First-principles data

Cd2PCl2 [P2_1/c]; r2SCAN; one-dimensional rms displacement of Cd atoms at 0 K 0.050 Å; one-dimensional rms displacement of P atoms at 0 K 0.049 Å; one-dimensional rms displacement of Cl atoms at 0 K 0.064 Å
Li10Zn4O9 [P42/nmc]; r2SCAN; one-dimensional rms displacement of Li atoms at 0 K 0.078 Å; one-dimensional rms displacement of Zn atoms at 0 K 0.042 Å; one-dimensional rms displacement of O atoms at 0 K 0.055 Å
La3BeInS7 [P6_3]; r2SCAN; one-dimensional rms displacement of La atoms at 0 K 0.039 Å; one-dimensional rms displacement of Be atoms at 0 K 0.071 Å; one-dimensional rms displacement of In atoms at 0 K 0.038 Å; one-dimensional rms displacement of S atoms at 0 K 0.053 Å
LaAsTe [Pnma]; r2SCAN+rVV10; one-dimensional rms displacement of La atoms at 0 K 0.035 Å; one-dimensional rms displacement of As atoms at 0 K 0.043 Å; one-dimensional rms displacement of Te atoms at 0 K 0.038 Å